Calculated properties

an optimally tuned hybrid (PBE-based) predicts that CdAl2Se4 (space group Fd-3m) has a short-range HFX fraction α$_{SR}$ (tuned) of 33.5 % and a quadratic spread of the Wannier function used to tune the functional of 2.49 Å². r2SCAN+rVV10 gives CsHICl (space group P4/mbm) a formation enthalpy of -1.20 eV per atom. HSE06 gives Ca$_6$SiN$_2$Se (space group Imm2) a formation enthalpy of -1.02 eV per atom. r2SCAN+rVV10 gives K$_2$BH$_4$ (space group P3m1) a net magnetic moment μ of 0.00 Bohr magnetons per atom. r2SCAN+rVV10 gives LiSbTe$_2$ (space group R$\bar{3}$m) a volumetric mass density of 5.65 g/cm³, a decomposition energy ΔE$_d$ (compound minus competing phases) of 19 meV per atom and a cohesive energy per atom of 2.84 eV per atom. r2SCAN predicts that Zn$_3$K$_2$SiAs$_4$ (space group C222) has a formation enthalpy of -0.45 eV per atom. r2SCAN+rVV10 gives BeOsTh (space group I4$_1$md) a formation enthalpy of -0.24 eV per atom. PBEsol predicts that Tl$_4$CdCa (space group Cmmm) has a volumetric mass density of 10.05 g/cm³ and a DOS at the Fermi level of 0.45 per eV per atom. r2SCAN gives CaHgB4O8 (space group P-1) an electronic part of the relative permittivity at the r²SCAN level of 2.84. r2SCAN+rVV10 predicts that AcBaTe$_2$F$_3$ (space group P4mm) has a net magnetic moment μ of 0.00 Bohr magnetons per atom. PBEsol predicts that BaTl2Ga2 (space group I4/mmm) has a logarithmically averaged phonon energy ħω_log of 8.3 meV, a defect-free London length λ$_L$ of 55 nm, a clean-limit coherence length of 4521 nm and a λ$_{ep}$⟨(ħω)²⟩ of 47 meV². r2SCAN predicts that MgNaAs (space group P4/nmm) has a volumetric mass density of 2.96 g/cm³, a decomposition energy ΔE$_d$ (compound minus competing phases) of -96 meV per atom and a cohesive energy per atom of 2.68 eV per atom. r2SCAN+rVV10 gives Pb$_4$Pt (space group P4/nbm) a volumetric mass density of 12.63 g/cm³, a decomposition energy ΔE$_d$ (compound minus competing phases) of -35 meV per atom, a cohesive energy per atom of 3.86 eV per atom and a DOS at the Fermi level of 0.46 per eV per atom. r2SCAN gives CaLaPd (space group Pnma) a volumetric mass density of 5.50 g/cm³, a cohesive energy per atom of 3.90 eV per atom and a DOS at the Fermi level of 0.858 per eV per atom. PBEsol gives Sr$_3$Si$_3$H$_2$ (space group Cmcm) a lowest Drude plasma frequency in any crystal direction of 1.16 eV, an ω$_p$ (maximum over directions) of 4.04 eV, a root-mean-square Fermi speed ⟨v_F²⟩^(1/2) of 4.18 10⁵ m/s, a resistivity–MFP product of 30.1 10⁻¹⁶ Ω m², a best-axis resistivity scaling figure of merit ρ$_0$ × λ of 15.8 10⁻¹⁶ Ω m² and a ρ × λ (worst-case axis) of 105.9 10⁻¹⁶ Ω m². r2SCAN+rVV10 gives AlInSb$_2$ (space group P3m1) a net magnetic moment μ of 0.00 Bohr magnetons per atom. r2SCAN predicts that Ti3InH3 (space group Pm-3n) has a maximum local magnetic moment of 0.29 Bohr magnetons, a saturation magnetic polarisation J$_s$ of 0.25 T, an absolute spin polarisation at the Fermi level of 7 % and an energy of the lowest non-ferromagnetic order relative to the ferromagnetic state of 11 meV per magnetic atom. rev-vdW-DF2 gives Ti$_3$Pb$_2$Sr$_2$O$_{10}$ (space group Imm2) a cell volume per atom of 13.0 Å^3/atom. r2SCAN predicts that Tl$_4$Sr (space group I4/mmm) has a flat-surface solar absorptance of 25 %, a quasi-static Q$_{LSPR}$ (−ε$_1$/ε$_2$) at 633 nm of 1.00, a power reflection coefficient at 633 nm of 78 % and a daylight transmittance at a film thickness of 10 nm of 21 %. r2SCAN predicts that AgPd$_2$H$_2$ (space group P6$_3$/mmc) has a formation enthalpy of -0.07 eV per atom. PBEsol gives ZnY$_3$Cl$_3$ (space group Pm$\bar{3}$m) a net magnetic moment μ of 0.00 Bohr magnetons per atom. r2SCAN+rVV10 predicts that KSbTe2 (space group C2/c) has a low-frequency dielectric constant of 19.8. HSE06 gives Re3SnSbAs5 (space group No. 42) a calculated E$_g$^dir of 1.68 eV and a calculated band gap with SOC of 1.42 eV. r2SCAN, from the optical spectrum gives Ba$_2$BrF$_2$ (space group P4/nmm) a Drude plasma frequency of 1.60 eV.